When a neutral Mn vacancy in Al$_2$CoMn [No. 123] (Mn-rich) is calculated with DFT (r2SCAN) (remark: ends as Co on Mn's site beside a vacancy of Co), the energy of formation is 1.11 eV.

We ran DFT (r2SCAN) on a neutral Ge vacancy in Ge$_4$Hf$_3$Ni$_4$ [No. 71] (Wyckoff position 4h (0, 0.2, 0.5), in the Ge-rich limit) (remark: ends as Ni on Ge's site, 4.5 Å from a vacancy of Ni) and found that its energy of formation is 2.43 eV.

When a neutral Pb vacancy in Dy$_2$PbPd$_2$ [No. 127] (Pb-rich) is calculated with DFT (r2SCAN) (remark: ends as Pd on Pb's site, 4.8 Å from a vacancy of Pd), the energy of formation is 1.83 eV.

When a neutral Ge vacancy in stannite CZGeS (Ge-rich) is calculated with DFT (r2SCAN) (remark: ends as Cu on Ge's site beside a vacancy of Cu), the energy of formation is 2.16 eV.

We ran DFT (r2SCAN) on a neutral Nb vacancy in L12 NbRu3 [Pm-3m] (Nb-rich) (remark: ends as Ru on Nb's site, 4.7 Å from a vacancy of Ru) and found that its energy of formation is 3.47 eV.

When a neutral C vacancy in 4H-carborundum (2a position, fractional coordinates 0, 0, 0.19, carbon-rich environment) is calculated with DFT (r2SCAN), the energy of formation is 4.93 eV.

We ran DFT (r2SCAN) on a neutral Sn vacancy in ScSnZn$_2$ [No. 123] (Sn-rich) (remark: ends as Zn on Sn's site beside a vacancy of Zn) and found that its energy of formation is 1.37 eV.

We ran DFT (r2SCAN) on a neutral Si vacancy in Fe$_5$Si [No. 164] (Si-rich) (remark: ends as Fe on Si's site, 4.7 Å from a vacancy of Fe) and found that its energy of formation is 2.02 eV.

We ran DFT (r2SCAN) on a neutral Rh vacancy in spinel CoRh$_2$S$_4$ (Rh-rich) (remark: ends as Co on Rh's site beside a vacancy of Co) and found that its energy of formation is 2.15 eV.

When a neutral Au vacancy in L12 AuCu$_3$ (Au-rich) is calculated with DFT (r2SCAN) (remark: ends as Cu on Au's site, 4.6 Å from a vacancy of Cu), the energy of formation is 1.12 eV.

We ran DFT (r2SCAN) on a neutral Nb vacancy in Nb2Rh4Zn3 [C2/m] (Nb-rich) (remark: ends as Zn on Nb's site beside a vacancy of Zn) and found that its energy of formation is 2.40 eV.

We ran DFT (r2SCAN) on a neutral In vacancy in In$_3$Ni$_2$ [No. 164] (Wyckoff position 2d (1/3, 2/3, 0.65), In-rich conditions) (remark: ends as Ni on In's site beside a vacancy of Ni) and found that its energy of formation is 1.66 eV.

When a neutral Ga vacancy in Cl$_4$CuGa [No. 112] (Ga-rich) is calculated with DFT (r2SCAN), the energy of formation is 2.80 eV.

We ran DFT (r2SCAN) on a neutral Al vacancy in AlAu$_2$Ti [No. 225] (Al-rich) (remark: ends as Ti on Al's site beside a vacancy of Ti) and found that its energy of formation is 0.85 eV.

We ran DFT (r2SCAN) on a neutral Ti vacancy in O$_4$SnTi [No. 109] (Ti-rich) and found that its energy of formation is 14.98 eV.

When a neutral Gd vacancy in Ca4GdO(BO3)3 [Cm] (Gd-rich) is calculated with DFT (r2SCAN) (remark: ends as Ca on Gd's site beside a vacancy of Ca), the energy of formation is 13.45 eV.

When a neutral Sn vacancy in YAgSn [P63mc] (Sn-rich) is calculated with DFT (r2SCAN) (remark: ends as Ag on Sn's site beside a vacancy of Ag), the energy of formation is 2.46 eV.

We ran DFT (r2SCAN) on a neutral Ga vacancy in luzonite-type InGa3P4 [P-43m] (Ga-rich) (remark: ends as P on Ga's site beside a vacancy of P) and found that its energy of formation is 4.10 eV.

We ran DFT (r2SCAN) on a neutral Si vacancy in LaNi$_2$Si [No. 166] (Si-rich) (remark: ends as Ni on Si's site, 4.6 Å from a vacancy of Ni) and found that its energy of formation is 3.01 eV.

We ran DFT (r2SCAN) on a neutral Y vacancy in Al$_5$Sc$_4$Y [No. 123] (Y-rich) (remark: ends as Sc on Y's site beside a vacancy of Sc) and found that its energy of formation is 1.16 eV.

We ran DFT (r2SCAN) on a neutral W vacancy in B$_2$FeW$_2$ [No. 127] (W-rich) and found that its energy of formation is 2.43 eV.

We ran r2SCAN+rVV10 on a neutral Bi vacancy in Bi$_4$GeTe$_7$ [No. 164] (Wyckoff position 2d (1/3, 2/3, 0.15), Bi-rich conditions) (remark: ends as Ge on Bi's site, 4.5 Å from a vacancy of Ge) and found that its energy of formation is 1.42 eV.

We ran DFT (r2SCAN) on a neutral Si vacancy in lanthanum pyrosilicate (La$_2$Si$_2$O$_7$) [No. 1] (1a position, fractional coordinates 0.58, 0.44, 0.36, silicon-rich environment) and found that its energy of formation is 11.46 eV.

When a neutral Ge vacancy in Pr2Zn6Ge3 [P-62m] (Ge-rich) is calculated with DFT (r2SCAN) (remark: ends as Zn on Ge's site, 4.8 Å from a vacancy of Zn), the energy of formation is 1.15 eV.

We ran r2SCAN+rVV10 on a neutral Bi vacancy in Bi$_2$GeTe$_4$ [No. 166] (Bi-rich) (remark: ends as Ge on Bi's site, 4.5 Å from a vacancy of Ge) and found that its energy of formation is 1.42 eV.

We ran DFT (r2SCAN) on a neutral Al vacancy in AlRhY$_4$ [No. 216] (Al-rich) (remark: ends as Rh on Al's site, 4.9 Å from a vacancy of Rh) and found that its energy of formation is 2.14 eV.

We ran r2SCAN+rVV10 on a neutral Al vacancy in chalcopyrite copper aluminium ditelluride (Al-rich) (remark: ends as Cu on Al's site, 4.2 Å from a vacancy of Cu) and found that its energy of formation is 1.95 eV.

When a neutral Mn vacancy in Al$_5$Co$_4$Mn [No. 123] (Mn-rich) is calculated with DFT (r2SCAN), the energy of formation is 1.10 eV.

We ran DFT (r2SCAN) on a neutral vanadium vacancy in Co$_4$NiS$_8$V [No. 160] (V-rich) (remark: ends as Co on V's site, 4.1 Å from a vacancy of Co) and found that its energy of formation is 3.30 eV.

When a neutral Al vacancy in AlCuHg$_2$S$_4$ [No. 82] (Al-rich) is calculated with DFT (r2SCAN) (remark: ends as Cu on Al's site beside a vacancy of Cu), the energy of formation is 3.95 eV.

We ran DFT (r2SCAN) on a neutral Ga vacancy in Ga$_2$MgN$_4$Si [No. 121] (Ga-rich) (remark: ends as Mg on Ga's site beside a vacancy of Mg) and found that its energy of formation is 7.27 eV.

When a neutral Ga vacancy in 2H-copper(I) gallium oxide [No. 194] (Ga-rich) is calculated with DFT (r2SCAN) (remark: ends as Cu on Ga's site, 4.5 Å from a vacancy of Cu), the energy of formation is 4.36 eV.